We ran r²SCAN on the (112̄0) surface of hexagonal AuCaP (P6₃/mmc, No. 194) (4.2 Å film) and found that its average distance from each atom to its closest neighbor is 2.567 Å, its slab thickness d between the centres of the outermost atoms is 2.153 Å and its shortest interatomic distance is 2.409 Å.

We ran r²SCAN on orthorhombic In₃Ni₅Sn₂ (Cmcm, No. 63) and found that its mean atomic volume is 16 Å³/atom.

When the (001) surface of orthorhombic La₂Sb (Pnma, No. 62) (10.5 Å film) is calculated with GGA-PBEsol, the density of states N(E) averaged over approximately E_F ± 0.2 eV is 1.263 states/eV per atom.

When a (100) film of W3MoC4 (about 7 Å thick ({11-20} on the underlying hexagonal axes), with Nb for the outermost Mo) is calculated with DFT-LDA, the E_vac − E_F is 4.3 eV.

When Li12As2BiP (Imm2) is calculated with SevenNet-0 (machine-learned potential), the G_VRH is 19.47 GPa, the Young's modulus (Voigt–Reuss–Hill average) is 49.60 GPa, the maximum phonon frequency at Γ (simulation cell) is 433.0 cm^-1, the mixing energy relative to Li₆AsBi and Li₆AsP in the P6̄m2 structure is 1.044 meV atom⁻¹, the Voigt-Reuss-Hill Poisson ratio ν_VRH is 0.274 and the isotropic aggregate V_P is 4.681 km/s.

We ran HSE on the (001) surface of Y6Ru5Ag (Immm) (7.2 Å film) and found that its calculated energy gap is 0.0 eV.

When B3P2Sb (Imm2) is calculated with DD-PBE0, the calculated largest energy gap near the Fermi level is 1.094 eV and the calculated gap between the highest occupied and lowest unoccupied levels is 1.094 eV.

When hexagonal Cu₂GePd₆ (P6̄2m, No. 189) is calculated with HSE, the calculated energy gap is 0.0 eV.

When tetragonal AuHf₂Ni₂ (P4/mbm, No. 127) is calculated with PBEsol+DMFT, the highest long-lived on-site d-electron moment in the paramagnetic (PM) phase is 0.027 μ_B, the largest instantaneous d-electron local moment is 1.028 μ_B and the m*/m_band is 1.072.

When monoclinic AgCuSSe₂Si (P2₁, No. 4) is calculated with HSE, the density is 4.982 g/cm^3, the average distance from each atom to its closest neighbor is 2.297 Å, the lattice constant a is 6.880 Å, the b lattice parameter is 6.317 Å, the lattice parameter c is 6.888 Å and the conventional-cell β is 119.8 °.

We ran r²SCAN+D3(BJ)+SOC on a carbon atom occupying a silicon lattice site in trigonal Ge₅Si (P31m, No. 157) (1 in 6) (remark: doubtful: it includes the strain energy of another functional's geometry) and found that its substitution energy E_sub is 1.9 eV.

We ran r²SCAN on a neutral Si vacancy (site 1 of 6) in SnGe9Si6 (R3m) (48-atom cell) and found that its calculated gap between the highest occupied and lowest unoccupied levels is 0.000 eV.

We ran HSE on the (110) surface of tetragonal HfRh₅Y₄ (P4/mmm, No. 123) (4.7 Å film) and found that its E_vac − E_F is 3.3 eV.

We ran r²SCAN on a (101̄0) surface slab of Al₃CoLa₃Si₂ (about 12 Å thick (on the ordered crystal's own axes), with Y for the outermost La) and found that its calculated energy gap is 0.0 eV.

When Si2C (P2/m) is calculated with AM05, the density of states N(E) averaged over approximately E_F ± 0.4 eV is 0.121 states/eV per atom.

When orthorhombic Co₆FeMn₅ (Cmmm, No. 65) is calculated with PET-OMat-S (machine-learned potential), the mean atomic volume is 12 Å³/atom.